According to r²SCAN+D3(BJ), AuRhO2 (10-10) (space group P63/mmc) (slab thickness = 8.0 Å) (remark: doubtful: the gap is so narrow that the bands may be crossed or inverted) has a computed smallest direct gap of 0.326 eV. According to DFT-r2SCAN, SrCaNF (11-20) (space group R3m) (slab thickness = 5.4 Å) has a computed smallest direct gap of 0.721 eV. At the PBEsol+D3(BJ) level, Ba2NF (space group R-3m) shows a computed smallest direct gap of 0.929 eV. At the DFT-HSE06 level, Rb2Se5 (010) (space group C2/m) (slab thickness = 12.7 Å) shows a computed smallest direct gap of 1.607 eV. At the HISS level, the (100) face of red lead (Pb3O4) (space group Pbam) (slab thickness = 17.0 Å) shows a computed smallest direct gap of 3.012 eV. According to DFT-PBEsol, Cu2HfSe3 (110) (space group C2/m) (slab thickness = 11.2 Å) has a computed smallest direct gap of 0.801 eV. At the DFT (LDA) level, ordered AgCl0.5Br0.5 (100) (space group Fmm2) (slab thickness = 11.2 Å) shows a computed smallest direct gap of 1.431 eV. According to HSE12s, cobalt(III) chloride (CoCl3) (space group R-3) has a computed smallest direct gap of 3.810 eV.